Calculated properties

PET-OMat-S (machine-learned potential) predicts that KIrS2 (P63/mmc) has a K0 of 66 GPa. DFT (LDA) predicts that Y3CuSe6 (P-1, #2) (+1% strain applied along the [001] axis) has an atomic volume of 23 Å³ per atom.